Calculated properties

According to PBE0-D3(BJ)//ωB97X-D3(BJ), gaseous NiCl2(NHMe2)⁺ (quartet, in loosely held pieces, cation of: dichloro(dimethylamine)nickel) (remark: a ground state's spin is unsure) has a doublet–quartet electronic energy gap (E_D − E_Q) of -0.06 eV.